Within HSE06 hybrid DFT, TaNiCu (space group P-6m2) is found to have a near-Fermi-level density of states (DOS, window half-width ≈ 0.2 eV) of 0.578 states/eV per atom, an average Fermi velocity of 5.629 10⁵ m/s, a G$_{VRH}$ of 69.04 GPa, a Hill-averaged Young's modulus of 185.9 GPa, an elastic stiffness c11 of 312.5 GPa and an elastic stiffness c12 of 175.5 GPa. L12 Ni3Co (space group Pm-3m) was studied in PBEsol+SOC, where its theoretical E$_g$ equals 0.00 eV.